Relaxed structures from a DFT study of interstitial N near the interface of amorphous HfO2 on amorphous In3GaZn2O8

They can include metastable forms and reference structures, such as a clean host or a free molecule. Learned potentials proposed many of the starting structures, and made any amorphous part.

A periodic cell (Ga10Hf40In30NO160Zn20, charge +1), relaxed in r2SCAN:
261
Lattice="11 0 0 0 11 0 0 0 26.6804" pbc="T T T"
O 5.879 8.607 0.017
O 4.434 5.779 0.234
In 1.698 9.284 0.28
O 5.027 0.078 0.532
Ga 0.814 4.094 0.725
O 3.408 8.225 0.679
In 9.628 1.839 0.928
O 10.491 5.413 0.895
O 0.303 7.826 1.133
Zn 5.001 1.863 1.216
Zn 6.768 7.165 1.217
O 8.723 7.303 1.44
O 6.985 5.105 1.491
O 7.494 9.76 1.473
In 9.575 9.404 1.806
O 0.582 2.63 1.901
O 1.94 5.077 1.937
In 4.904 9.485 1.9
O 0.679 10.22 1.912
In 1.851 0.958 2.037
In 3.648 6.485 2.054
Zn 7.236 0.417 2.411
In 8.873 5.282 2.352
Ga 0.712 6.466 2.391
O 9.262 0.458 2.5
O 3.528 2.155 2.508
O 6.44 2.249 2.558
O 9.155 3.216 2.75
Zn 5.936 4.071 2.716
O 5.396 7.55 2.68
O 3.127 10.374 2.893
O 2.105 7.351 3.237
Zn 2.982 3.811 3.318
O 4.541 5.038 3.499
O 10.469 5.982 3.647
O 5.759 10.655 3.554
In 1.53 9.243 3.706
Zn 4.205 0.775 3.871
O 10.226 9.079 3.875
Zn 7.823 2.453 4.001
In 10.975 3.358 3.985
O 7.853 5.625 4.234
O 0.701 1.263 4.252
In 9.943 0.117 4.527
In 5.733 6.614 4.657
In 9.204 7.385 4.705
O 1.804 3.987 4.79
O 7.995 0.688 4.946
O 7.25 8.104 4.882
In 6.618 9.948 5.356
O 3.478 1.34 5.504
O 9.748 3.644 5.621
O 7.017 3.107 5.672
O 3.806 6.941 5.659
O 1.827 9.312 5.756
Ga 8.044 4.668 5.862
In 1.524 1.156 6.244
In 2.588 5.289 6.224
O 6.283 5.531 6.36
O 4.724 9.723 6.354
O 10.648 0.046 6.52
Ga 3.334 8.486 6.535
O 9.875 7.962 6.569
Ga 4.238 0.425 6.932
Zn 5.469 3.602 6.88
In 7.603 1.446 6.971
Zn 0.31 9.176 6.995
O 7.453 10.371 7.22
O 5.546 1.589 7.426
O 8.811 5.33 7.431
O 3.798 4.255 7.505
O 0.983 5.548 7.463
In 10.557 3.984 7.657
O 2.705 0.302 7.912
O 0.836 2.268 7.92
Ga 9.129 7.062 7.952
O 9.064 2.339 8.08
Zn 6.331 6.081 8.173
O 2.814 8.1 8.264
In 10.291 0.586 8.566
O 6.319 4.097 8.796
O 7.518 7.562 8.752
O 0.478 9.771 8.867
Zn 1.45 6.725 8.975
In 7.01 9.681 9.106
O 10.403 7.031 9.289
Zn 5.405 1.318 9.442
Zn 2.113 1.945 9.361
In 2.616 9.798 9.533
In 4.295 4.468 9.563
O 4.957 10.383 9.597
O 7.275 1.216 9.701
O 9.037 10.036 9.738
In 8 3.372 9.755
O 10.032 4.252 9.792
O 5.256 6.438 9.829
O 3.97 2.448 9.886
O 2.631 5.657 10.237
Ga 10.498 8.805 10.263
O 10.422 1.207 10.518
O 2.304 0.46 10.747
O 1.33 8.031 10.711
Ga 9.794 5.914 10.783
In 6.999 7.068 11.006
In 3.747 7.205 11.108
O 1.645 2.967 11.194
O 7.996 5.264 11.167
O 6.635 9.097 11.177
In 8.516 0.574 11.252
O 9.158 7.666 11.337
In 10.596 3.041 11.581
O 3.532 9.162 11.614
Ga 5.138 10.131 11.571
Zn 0.753 0.393 11.848
O 8.488 2.699 11.768
In 3.554 1.922 11.935
O 4.051 4.083 12.081
In 2.024 4.797 12.11
O 10.798 9.7 12.084
O 5.429 0.891 12.233
O 10.864 5.247 12.182
O 5.387 6.772 12.545
In 1.343 8.363 12.794
Zn 8.056 4.221 12.902
O 8.067 10.709 13.046
In 9.126 8.804 13.105
O 10.816 1.52 13.154
Ga 4.991 5.103 13.25
O 2.584 6.604 13.2
O 2.611 1.001 13.583
O 5.204 9.854 13.686
O 6.398 4.09 13.789
O 10.71 7.516 13.884
O 1.235 3.947 13.968
Zn 5.866 8.047 13.999
O 7.719 7.707 14.074
Hf 6.365 0.413 14.22
Zn 3.383 10.373 14.347
O 9.195 4.615 14.414
Hf 10.977 5.602 14.382
Zn 9.771 0.735 14.667
Hf 1.181 2.047 14.687
O 2.234 8.776 14.699
O 4.322 5.294 14.991
O 5.205 1.927 15.084
Hf 3.152 6.979 15.33
O 8.084 0.419 15.407
O 0.484 10.965 15.384
Zn 8.294 6.714 15.558
O 10.423 2.438 15.658
O 4.897 7.979 15.692
Hf 5.824 3.89 15.757
O 1.495 5.935 15.843
O 2.456 2.367 16.236
O 5.854 10.758 16.193
O 10.001 5.955 16.27
O 3.13 10.706 16.313
O 7.485 2.797 16.373
Hf 9.248 3.868 16.427
O 6.967 5.439 16.368
Hf 1.356 9.743 16.643
Hf 4.35 1.21 16.836
O 7.64 7.937 17.053
Hf 5.826 8.941 17.227
Hf 7.807 0.914 17.325
O 4.644 3.405 17.329
O 2.534 7.824 17.319
O 10.816 8.286 17.359
O 0.157 4.115 17.594
Hf 0.637 6.406 17.661
O 9.511 10.673 17.658
Hf 2.042 3.314 17.919
O 9.259 2.065 18.245
O 8.624 4.63 18.226
O 5.959 1.28 18.309
Hf 7.078 6.015 18.33
Hf 9.061 8.803 18.33
O 5.291 7.375 18.426
O 7.247 10.025 18.525
O 1.34 10.632 18.482
O 4.514 9.867 18.621
O 3.386 1.867 18.68
O 2.2 5.198 18.731
O 0.919 2.113 19.099
Hf 10.523 0.54 19.224
Hf 3.518 8.112 19.238
O 5.951 4.82 19.306
Hf 5.242 2.992 19.413
Hf 10.066 3.651 19.421
O 10.677 5.856 19.51
O 8.357 7.172 19.473
O 1.437 7.712 19.723
O 10.041 9.465 19.997
Hf 2.567 0.614 20.073
Hf 5.989 10.73 20.086
O 6.842 2.495 20.482
Hf 1.507 5.773 20.643
O 4.57 1.05 20.742
O 9.883 1.905 20.69
O 8.773 4.485 20.746
O 3.601 6.665 20.677
O 2.814 9.637 20.744
O 0.706 0.145 20.997
O 0.524 3.97 21.019
O 4.249 3.69 21.113
Hf 9.306 6.349 21.12
Hf 0.736 9.054 21.2
O 5.336 9.159 21.161
O 7.532 10.838 21.306
O 2.338 1.901 21.684
O 0.099 6.968 21.893
Hf 0.367 2.118 22.049
Hf 7.463 3.555 21.968
O 8.075 7.696 22.019
Hf 4.352 5.46 22.13
O 6.366 5.301 22.182
O 2.241 5.623 22.547
Hf 4.16 2.148 22.644
Hf 3.972 9.146 22.611
Hf 8.239 9.614 22.606
O 2.002 8.518 22.833
O 10.255 9.402 22.795
O 4.153 0.052 23.122
O 8.76 5.392 23.093
O 6.201 2.405 23.229
O 8.908 2.646 23.197
O 4.928 7.257 23.403
O 4.098 4.092 23.634
Hf 7.102 6.735 23.566
O 0.63 0.679 23.722
O 0.471 3.252 23.778
Hf 1.338 6.872 23.84
O 7.202 8.801 24.171
O 8.666 10.975 24.197
Hf 9.757 4.153 24.44
Hf 7.573 1.7 24.598
O 3.223 1.878 24.552
Hf 10.527 10.248 24.675
O 3.79 9.223 24.848
O 6.131 0.264 24.91
O 10.769 5.972 24.875
O 6.184 5.324 25.008
O 2.838 6.35 25.038
Hf 4.136 0.171 25.287
Hf 1.189 1.885 25.276
O 0.594 8.505 25.26
O 8.14 6.462 25.448
O 8.163 3.443 25.498
Hf 3.841 4.314 25.59
Hf 4.542 7.472 25.605
N 6.702 6.502 25.691
Hf 7.289 9.991 26.091
O 10.845 0.562 26.197
O 10.633 3.13 26.164
O 9.268 9.167 26.166
O 2.158 3.544 26.261
O 5.163 3.041 26.398
Hf 9.994 7.172 26.381
O 2.373 0.336 26.498
O 7.953 0.995 26.577
Zn 6.765 4.126 26.566

A periodic cell (Ga10Hf40In30NO160Zn20, charge +1), relaxed in r2SCAN:
261
Lattice="11 0 0 0 11 0 0 0 26.6804" pbc="T T T"
In 1.704 9.245 0.283
O 5.068 0.065 0.523
Ga 0.864 4.104 0.7
O 4.735 5.575 0.66
O 3.438 8.182 0.712
In 9.625 1.819 0.927
O 10.496 5.382 0.908
N 6.176 5.737 0.852
Zn 5.242 1.954 1.043
O 0.287 7.83 1.156
O 8.741 7.214 1.527
Zn 6.832 7.568 1.467
O 7.475 9.61 1.482
O 6.732 4.709 1.761
In 9.647 9.361 1.78
O 0.634 2.663 1.918
O 1.979 5.141 1.894
In 4.783 9.544 1.932
O 0.719 10.244 1.904
In 1.918 0.995 1.978
In 3.644 6.553 2.236
In 8.782 5.238 2.345
O 3.627 2.237 2.385
Ga 0.677 6.46 2.39
Zn 7.242 0.29 2.454
O 9.244 0.395 2.476
O 6.357 2.09 2.692
O 9.137 3.186 2.694
O 5.31 7.696 2.86
O 3.119 10.466 2.93
Zn 5.666 3.793 3.107
Zn 2.889 3.816 3.235
O 2.03 7.37 3.305
O 10.466 5.876 3.639
O 5.754 10.598 3.582
O 4.447 5.065 3.705
In 1.527 9.299 3.722
Zn 4.316 0.908 3.805
O 10.245 9.059 3.866
Zn 7.873 2.409 3.978
In 10.953 3.383 3.974
O 0.678 1.272 4.246
O 7.867 5.643 4.25
In 9.95 0.095 4.524
In 5.745 6.64 4.735
In 9.247 7.346 4.701
O 1.792 3.969 4.772
O 8.006 0.665 4.938
O 7.298 8.093 4.921
In 6.62 9.922 5.381
O 3.5 1.354 5.452
O 6.977 3.109 5.6
O 9.705 3.592 5.603
O 3.809 6.966 5.703
O 1.84 9.358 5.768
Ga 8.038 4.652 5.853
In 1.533 1.172 6.216
In 2.607 5.28 6.186
O 6.295 5.511 6.388
O 4.737 9.729 6.387
O 10.65 0.051 6.518
O 9.906 7.959 6.56
Ga 3.33 8.511 6.557
Ga 4.243 0.449 6.894
In 7.606 1.458 6.941
Zn 5.464 3.603 6.888
Zn 0.319 9.191 7.001
O 7.465 10.387 7.228
O 5.555 1.601 7.413
O 8.834 5.338 7.398
O 0.995 5.543 7.432
O 3.79 4.255 7.501
In 10.558 3.989 7.647
O 2.716 0.335 7.887
O 0.831 2.276 7.9
Ga 9.137 7.071 7.939
O 9.05 2.349 8.069
Zn 6.347 6.08 8.195
O 2.805 8.119 8.28
In 10.288 0.596 8.557
O 7.527 7.57 8.743
O 6.319 4.098 8.8
O 0.485 9.789 8.87
Zn 1.446 6.724 8.952
In 7.014 9.694 9.11
Zn 2.112 1.967 9.343
O 10.408 7.035 9.28
Zn 5.404 1.327 9.43
In 2.623 9.829 9.524
In 4.289 4.48 9.559
O 4.955 10.396 9.598
O 7.273 1.217 9.711
O 9.043 10.043 9.737
In 7.998 3.367 9.76
O 10.025 4.259 9.783
O 5.253 6.449 9.826
O 3.971 2.46 9.876
O 2.625 5.669 10.225
Ga 10.504 8.812 10.262
O 10.419 1.224 10.509
O 2.297 0.484 10.733
O 1.321 8.031 10.719
Ga 9.79 5.922 10.776
In 6.994 7.075 11.012
In 3.731 7.225 11.088
O 1.642 2.987 11.18
O 7.992 5.272 11.163
O 6.629 9.104 11.173
In 8.524 0.579 11.255
O 9.156 7.674 11.329
In 10.595 3.053 11.581
O 3.524 9.18 11.607
Ga 5.135 10.145 11.569
Zn 0.75 0.403 11.841
O 8.487 2.707 11.773
In 3.548 1.939 11.924
O 4.045 4.096 12.076
In 2.017 4.813 12.104
O 10.792 9.714 12.083
O 5.422 0.908 12.23
O 10.855 5.255 12.178
O 5.367 6.786 12.534
In 1.335 8.371 12.795
Zn 8.052 4.233 12.902
O 8.059 10.71 13.043
O 10.812 1.53 13.149
In 9.12 8.808 13.102
Ga 4.977 5.119 13.249
O 2.564 6.608 13.206
O 2.603 1.012 13.568
O 5.199 9.868 13.675
O 6.394 4.118 13.788
O 10.702 7.526 13.886
O 1.227 3.952 13.96
Zn 5.859 8.059 13.98
O 7.711 7.704 14.062
Hf 6.357 0.433 14.209
Zn 3.373 10.382 14.329
O 9.193 4.625 14.415
Hf 10.976 5.613 14.384
Zn 9.772 0.742 14.666
Hf 1.179 2.056 14.682
O 2.229 8.786 14.695
O 4.312 5.307 14.992
O 5.2 1.947 15.086
Hf 3.138 6.993 15.34
O 8.076 0.456 15.394
O 0.473 10.963 15.378
Zn 8.287 6.718 15.555
O 10.427 2.447 15.662
O 4.892 7.987 15.673
Hf 5.818 3.913 15.757
O 1.49 5.929 15.851
O 2.461 2.397 16.224
O 5.853 10.773 16.175
O 10.002 5.97 16.269
O 3.111 10.736 16.288
O 7.481 2.821 16.379
Hf 9.251 3.882 16.426
O 6.952 5.461 16.382
Hf 1.356 9.754 16.646
Hf 4.338 1.222 16.831
O 7.643 7.952 17.045
Hf 5.816 8.947 17.194
Hf 7.79 0.933 17.313
O 4.659 3.432 17.343
O 2.523 7.834 17.315
O 10.812 8.303 17.375
O 0.141 4.125 17.598
Hf 0.651 6.431 17.67
O 9.484 10.691 17.654
Hf 2.024 3.333 17.911
O 9.246 2.086 18.247
O 8.628 4.656 18.223
O 5.94 1.285 18.302
Hf 7.081 6.031 18.346
Hf 9.047 8.816 18.323
O 5.306 7.393 18.422
O 4.488 9.905 18.528
O 7.23 10.039 18.52
O 1.293 10.68 18.467
O 3.365 1.895 18.667
O 2.185 5.193 18.738
O 0.899 2.143 19.127
Hf 10.485 0.566 19.221
Hf 3.58 8.143 19.31
Hf 5.241 3.011 19.413
Hf 10.059 3.68 19.425
O 5.99 4.83 19.365
O 10.686 5.872 19.523
O 8.356 7.196 19.489
O 1.465 7.714 19.747
O 10.01 9.487 19.997
Hf 5.92 10.715 20.027
Hf 2.501 0.667 20.056
O 6.827 2.425 20.485
O 3.614 6.592 20.646
O 4.519 1.041 20.712
O 9.826 1.943 20.702
O 8.73 4.505 20.734
Hf 1.527 5.781 20.663
O 2.715 9.698 20.722
O 5.109 9.065 20.916
O 0.642 0.18 21.002
O 4.274 3.699 21.109
O 0.498 3.99 21.054
Hf 9.314 6.349 21.131
Hf 0.694 9.066 21.192
O 7.347 10.68 21.394
O 2.308 1.914 21.698
O 0.113 6.966 21.919
Hf 7.503 3.465 21.961
Hf 0.329 2.125 22.061
O 8.035 7.613 22.092
Hf 4.412 5.497 22.16
O 6.42 5.206 22.362
Hf 3.884 9.179 22.529
Hf 4.158 2.134 22.605
O 2.296 5.654 22.58
Hf 8.195 9.532 22.669
O 1.95 8.557 22.826
O 10.211 9.401 22.799
O 4.196 0.056 23.11
O 8.87 5.362 23.084
O 6.202 2.369 23.237
O 8.914 2.598 23.252
O 4.723 7.413 23.257
O 4.034 4.039 23.576
O 0.627 0.659 23.734
O 0.483 3.233 23.798
Hf 7.266 6.583 23.756
Hf 1.416 6.866 23.879
O 7.24 8.633 24.264
O 8.617 10.906 24.267
Hf 9.791 4.172 24.485
O 3.246 1.867 24.559
Hf 7.525 1.698 24.662
Hf 10.525 10.233 24.684
O 3.699 9.239 24.835
O 6.14 0.18 24.899
O 5.654 5.812 24.916
O 10.951 5.905 24.896
O 2.868 6.263 25.236
Hf 4.142 0.156 25.264
Hf 1.205 1.881 25.274
O 0.611 8.491 25.255
O 8.163 3.459 25.51
Hf 3.946 4.261 25.509
O 8.37 6.243 25.462
Hf 4.497 7.49 25.478
Zn 6.878 4.669 26.082
Hf 7.301 9.918 26.069
O 10.843 0.555 26.201
O 5.398 3.068 26.167
O 10.661 3.113 26.184
O 9.286 9.113 26.203
O 2.235 3.528 26.267
Hf 9.988 7.072 26.345
O 2.39 0.312 26.5
O 5.932 8.439 26.546
O 7.921 0.954 26.628

A periodic cell (Ga10Hf40In30NO160Zn20, charge +1), relaxed in r2SCAN:
261
Lattice="11 0 0 0 11 0 0 0 26.6804" pbc="T T T"
O 5.236 3.477 0.117
In 1.827 9.26 0.123
O 4.511 5.998 0.266
O 5.092 0.032 0.612
Ga 0.876 4.105 0.691
O 3.65 8.379 0.772
O 10.532 5.422 0.892
In 9.708 1.85 1.035
O 0.522 7.775 1.011
Zn 5.07 1.857 1.121
O 7.096 5.446 1.449
O 7.066 9.589 1.542
O 8.963 7.428 1.664
In 9.854 9.389 1.763
O 0.632 2.651 1.905
O 2.031 5.095 1.87
Zn 7.06 7.532 1.851
O 0.844 10.177 1.873
In 1.923 0.976 2.027
Zn 5.877 4.101 2.127
In 3.729 6.568 2.081
In 4.818 9.599 2.154
Ga 0.798 6.465 2.339
O 9.224 0.292 2.443
In 8.952 5.245 2.356
O 3.594 2.185 2.477
O 6.464 2.25 2.543
Zn 7.262 0.361 2.679
O 9.195 3.177 2.789
O 5.397 7.659 2.849
O 3.14 10.499 3.093
O 2.164 7.354 3.25
Zn 3.083 3.879 3.253
O 4.689 5.036 3.347
O 10.595 5.915 3.629
O 5.748 10.733 3.748
In 1.599 9.242 3.752
Zn 4.266 0.992 3.932
O 10.364 9.09 3.901
Zn 7.73 2.565 3.988
In 0.046 3.407 4.018
O 0.697 1.284 4.264
O 7.977 5.612 4.263
In 9.97 0.115 4.534
O 1.913 3.998 4.745
In 5.798 6.511 4.662
In 9.32 7.363 4.662
O 7.345 8.096 4.738
O 8.024 0.69 4.889
In 6.659 9.857 5.436
O 3.504 1.375 5.594
O 7.081 3.107 5.724
O 9.828 3.667 5.66
O 3.869 6.889 5.679
O 1.886 9.256 5.808
Ga 8.127 4.662 5.9
In 2.632 5.25 6.242
In 1.547 1.127 6.262
O 6.362 5.521 6.379
O 4.777 9.67 6.437
O 10.68 0.015 6.526
O 9.905 7.922 6.561
Ga 3.389 8.424 6.578
In 7.66 1.415 6.941
Zn 5.519 3.56 6.915
Ga 4.27 0.387 6.97
Zn 0.339 9.14 6.999
O 7.561 10.34 7.229
O 5.609 1.535 7.432
O 3.855 4.235 7.52
O 8.839 5.297 7.498
O 1.024 5.519 7.472
In 10.6 3.961 7.697
O 2.728 0.264 7.934
O 0.866 2.24 7.934
Ga 9.149 7.047 7.956
O 9.095 2.304 8.085
Zn 6.363 6.051 8.198
O 2.869 8.049 8.31
In 10.313 0.55 8.578
O 7.537 7.561 8.746
O 6.345 4.059 8.813
O 0.502 9.736 8.869
Zn 1.47 6.697 8.984
In 7.046 9.682 9.125
O 10.424 7.005 9.292
Zn 2.135 1.913 9.372
Zn 5.449 1.308 9.459
In 2.634 9.772 9.542
In 4.321 4.438 9.586
O 4.999 10.37 9.597
O 7.314 1.168 9.723
In 8.032 3.333 9.757
O 10.059 4.22 9.812
O 5.281 6.408 9.831
O 9.07 10.012 9.755
O 3.994 2.416 9.889
O 2.647 5.623 10.24
Ga 10.517 8.775 10.269
O 10.449 1.192 10.523
O 1.345 8 10.719
O 2.321 0.435 10.756
Ga 9.804 5.889 10.785
In 7.012 7.049 11.015
In 3.752 7.187 11.083
O 1.663 2.944 11.202
O 8.006 5.241 11.163
O 6.663 9.081 11.195
In 8.559 0.549 11.28
O 9.17 7.639 11.335
In 10.614 3.021 11.602
O 3.554 9.142 11.589
Ga 5.159 10.114 11.569
O 8.502 2.677 11.776
Zn 0.771 0.365 11.857
In 3.56 1.902 11.941
O 4.067 4.06 12.079
In 2.036 4.775 12.118
O 10.803 9.677 12.081
O 5.44 0.884 12.231
O 10.876 5.229 12.183
O 5.379 6.755 12.532
In 1.339 8.334 12.794
Zn 8.044 4.199 12.898
In 9.126 8.775 13.104
O 8.088 10.69 13.075
O 10.803 1.484 13.152
O 2.57 6.576 13.205
Ga 4.989 5.093 13.253
O 2.602 0.974 13.578
O 5.2 9.842 13.664
O 6.398 4.091 13.809
O 10.706 7.497 13.882
O 1.22 3.907 13.961
Zn 5.864 8.037 13.973
O 7.712 7.666 14.05
Hf 6.343 0.419 14.213
Zn 3.374 10.342 14.333
O 9.197 4.586 14.403
Hf 10.977 5.584 14.376
Zn 9.748 0.691 14.666
Hf 1.16 2.011 14.682
O 2.227 8.758 14.682
O 4.299 5.279 14.985
O 5.182 1.932 15.088
Hf 3.13 6.973 15.333
O 8.046 0.464 15.41
O 0.449 10.918 15.372
Zn 8.278 6.694 15.556
O 10.411 2.403 15.66
O 4.884 7.962 15.657
Hf 5.786 3.901 15.771
O 1.49 5.894 15.839
O 2.437 2.349 16.226
O 10 5.956 16.243
O 5.813 10.745 16.152
O 3.088 10.701 16.291
O 7.454 2.824 16.394
Hf 9.247 3.855 16.403
O 6.91 5.464 16.376
Hf 1.336 9.735 16.664
Hf 4.298 1.2 16.817
O 7.63 7.944 17.026
Hf 5.799 8.927 17.177
Hf 7.76 0.94 17.32
O 4.59 3.418 17.342
O 2.496 7.812 17.295
O 10.791 8.293 17.366
O 0.146 4.115 17.567
Hf 0.651 6.427 17.647
O 9.457 10.701 17.65
Hf 2.022 3.325 17.897
O 9.23 2.097 18.231
O 8.638 4.672 18.175
O 5.874 1.262 18.277
Hf 7.067 6.007 18.338
Hf 9.021 8.818 18.3
O 5.294 7.357 18.405
O 4.483 9.867 18.515
O 7.203 10.04 18.494
O 1.24 10.69 18.469
O 3.331 1.876 18.683
O 2.186 5.18 18.734
O 0.867 2.163 19.135
Hf 10.446 0.584 19.215
O 5.98 4.77 19.325
Hf 3.597 8.105 19.327
Hf 5.184 2.986 19.416
Hf 10.069 3.7 19.394
O 10.685 5.879 19.487
O 8.329 7.207 19.47
O 1.481 7.709 19.738
O 9.968 9.482 19.982
Hf 5.877 10.712 19.995
Hf 2.447 0.694 20.094
O 6.808 2.321 20.389
O 8.678 4.541 20.642
O 9.748 1.994 20.7
Hf 1.529 5.778 20.652
O 3.629 6.56 20.682
O 2.679 9.719 20.695
O 4.473 1.002 20.752
O 5.067 9.034 20.882
O 0.574 0.205 21.001
O 0.457 4.007 21.047
Hf 9.31 6.355 21.081
O 4.25 3.662 21.154
Hf 0.659 9.085 21.155
O 7.354 10.629 21.322
O 2.27 1.885 21.767
Hf 7.582 3.34 21.828
O 0.091 6.994 21.878
Hf 0.248 2.147 22.102
O 8.011 7.557 22.102
Hf 4.383 5.424 22.244
O 6.43 5.08 22.294
Hf 3.831 9.137 22.481
O 2.255 5.626 22.568
Hf 8.162 9.5 22.622
Hf 4.148 2.087 22.668
O 1.875 8.593 22.769
O 10.129 9.469 22.779
O 8.969 5.312 23.006
O 6.25 2.347 23.103
O 9.005 2.562 23.208
O 4.337 10.903 23.194
O 4.599 7.425 23.285
O 4.048 3.97 23.689
Hf 7.324 6.322 23.699
O 0.459 0.696 23.752
O 0.488 3.272 23.813
Hf 1.353 6.908 23.814
O 7.201 8.347 24.175
O 8.366 10.8 24.306
O 3.162 1.694 24.497
Hf 9.808 4.223 24.529
Hf 7.554 1.824 24.593
Hf 10.356 10.263 24.745
O 5.688 5.741 24.85
O 10.96 5.924 24.907
O 3.171 9.213 25.009
O 2.8 6.331 25.101
O 5.986 0.761 25.17
O 0.389 8.498 25.181
Hf 4.075 0.057 25.308
Hf 1.188 1.871 25.267
O 7.963 3.653 25.307
O 8.441 6.221 25.466
Hf 4.451 7.49 25.5
N 6.708 8.387 25.508
O 5.568 9.264 25.463
Hf 3.901 4.463 25.639
O 10.868 0.549 26.236
O 10.59 3.13 26.195
O 2.2 3.55 26.201
Zn 6.851 4.924 26.293
Hf 10.021 7.164 26.334
O 9.23 9.277 26.357
Hf 7.143 10.365 26.368
O 2.426 0.443 26.595
O 8.059 1.171 26.621
